DFT results

According to r²SCAN + T-matrix and Boltzmann transport, a tantalum atom occupying a boron lattice site in c-BN (defect charge +2, carrier-phonon scattering not included) (remark: this method missed its lab check on dopants that give free carriers; the defect's scattering is probably a little low) has a threshold defect concentration (lowering the lattice thermal conductivity at 300 K by 10%) of 2.3e+18 cm⁻³ and a threshold defect concentration (lowering the lattice thermal conductivity at 300 K by 50%) of 3.4e+19 cm⁻³.

At the PBEsol (partly with r²SCAN force constants) + T-matrix and Boltzmann transport level, Mn on C's site in 4H-SiC [P63mc] (4H polytype, quasi-cubic (k) C site, charge +2, 3 unpaired electrons, Mn relaxed off the site, like an interstitial beside a vacancy, no free-carrier scattering, averaged over directions) (remark: the same calculation in r2SCAN missed its lab check on dopants that give free carriers; the defect's scattering is probably a little low; leaves out scattering by the defect's spin or reorientation; from a small supercell, whose images affect the defect strongly) shows a threshold defect concentration (lowering the lattice thermal conductivity at 300 K by 10%) of 1.7e+18 cm⁻³ and a threshold defect concentration (lowering the lattice thermal conductivity at 300 K by 50%) of 2.7e+19 cm⁻³.

At the HSE06 (partly with r²SCAN force constants) + T-matrix and Boltzmann transport level, a gallium atom occupying an aluminum lattice site in α-Al2O3 (neutral defect, directionally averaged) (remark: the same calculation in r2SCAN missed its lab check) shows a threshold defect concentration (lowering the lattice thermal conductivity at 300 K by 10%) of 6.3e+19 cm⁻³.

According to HSE06 (partly with r²SCAN force constants) + T-matrix and Boltzmann transport, an iron interstitial defect in AlN (+2 charge state, excluding phonon scattering by free carriers, isotropic average) (remark: the same calculation in r2SCAN missed its lab check on dopants that give free carriers; the defect's scattering is probably a little low) has a threshold defect concentration (lowering the lattice thermal conductivity at 300 K by 10%) of 8.1e+18 cm⁻³ and a threshold defect concentration (lowering the lattice thermal conductivity at 300 K by 50%) of 9.9e+19 cm⁻³.

At the r²SCAN + T-matrix and Boltzmann transport level, a silicon atom occupying a gallium lattice site in ZnInGaO4 [R3m] (modeled as ordered, net charge +1 per defect, ignoring phonon scattering by free carriers, mean over all directions) (remark: this method missed its lab check on dopants that give free carriers; the defect's scattering is probably a little low; the real, disordered material conducts heat much less well) shows a threshold defect concentration (lowering the lattice thermal conductivity at 300 K by 10%) of 2.2e+20 cm⁻³.

According to PBEsol (partly with r²SCAN force constants) + T-matrix and Boltzmann transport, substitutional bromine in Si (defect charge +1, carrier-phonon scattering not included) (remark: the same calculation in r2SCAN missed its lab check on dopants that give free carriers; rough, as its electronic state depends on the k-points) has a threshold defect concentration (lowering the lattice thermal conductivity at 300 K by 10%) of 2.5e+18 cm⁻³ and a threshold defect concentration (lowering the lattice thermal conductivity at 300 K by 50%) of 5.4e+19 cm⁻³.

At the PBEsol (partly with r²SCAN force constants) + T-matrix and Boltzmann transport level, an antimony atom occupying a gallium lattice site in GaN (+2 charge state, excluding phonon scattering by free carriers, isotropic average) (remark: the same calculation in r2SCAN missed its lab check on dopants that give free carriers; the defect's scattering is probably a little low) shows a threshold defect concentration (lowering the lattice thermal conductivity at 300 K by 10%) of 1.5e+19 cm⁻³ and a threshold defect concentration (lowering the lattice thermal conductivity at 300 K by 50%) of 2.1e+20 cm⁻³.

At the r²SCAN + T-matrix and Boltzmann transport level, a hydrogen interstitial defect in GaAs (defect charge +1, carrier-phonon scattering not included) (remark: this method missed its lab check on dopants that give free carriers; the defect's scattering is probably a little low; rough, as an atom is too loosely held to be harmonic) shows a threshold defect concentration (lowering the lattice thermal conductivity at 300 K by 10%) of 1.2e+19 cm⁻³ and a threshold defect concentration (lowering the lattice thermal conductivity at 300 K by 50%) of 2.3e+20 cm⁻³.

According to r²SCAN + T-matrix and Boltzmann transport, an erbium atom occupying a magnesium lattice site in MgO (defect charge +1, carrier-phonon scattering not included) (remark: this method missed its lab check on dopants that give free carriers; the defect's scattering is probably a little low) has a threshold defect concentration (lowering the lattice thermal conductivity at 300 K by 10%) of 1.8e+19 cm⁻³ and a threshold defect concentration (lowering the lattice thermal conductivity at 300 K by 50%) of 2.7e+20 cm⁻³.

At the HSE06 (partly with r²SCAN force constants) + T-matrix and Boltzmann transport level, a phosphorus atom occupying an indium lattice site in bixbyite In2O3 [Ia-3] (+2 charge state on the C2 indium site, excluding phonon scattering by free carriers) (remark: the same calculation in r2SCAN missed its lab check on dopants that give free carriers; the defect's scattering is probably a little low) shows a threshold defect concentration (lowering the lattice thermal conductivity at 300 K by 10%) of 1.3e+19 cm⁻³ and a threshold defect concentration (lowering the lattice thermal conductivity at 300 K by 50%) of 2.2e+20 cm⁻³.

At the PBEsol (partly with r²SCAN force constants) + T-matrix and Boltzmann transport level, substitutional niobium in cubic diamond (C) (q = -1, 2 unpaired spins, without phonon-carrier scattering) (remark: the same calculation in r2SCAN missed its lab check on dopants that give free carriers; leaves out scattering by the defect's spin or reorientation; from a small supercell, whose images affect the defect strongly) shows a threshold defect concentration (lowering the lattice thermal conductivity at 300 K by 10%) of 1.4e+18 cm⁻³ and a threshold defect concentration (lowering the lattice thermal conductivity at 300 K by 50%) of 1.8e+19 cm⁻³.

According to r²SCAN + T-matrix and Boltzmann transport, interstitial H in wurtzite BeO [P63mc] (charge +1, no free-carrier scattering, averaged over directions) (remark: this method missed its lab check on dopants that give free carriers; the defect's scattering is probably a little low; rough, as an atom is too loosely held to be harmonic) has a threshold defect concentration (lowering the lattice thermal conductivity at 300 K by 10%) of 6e+18 cm⁻³ and a threshold defect concentration (lowering the lattice thermal conductivity at 300 K by 50%) of 8.4e+19 cm⁻³.